First-principles data

compound, space group, method, volume [Å³ per atom]
gold indium fluoride (Au5InF8), I-4m2, vdW-DF2, 15.9
ScTiAg4Al2 intermetallic, P4/mmm, DFT (LDA), 16.2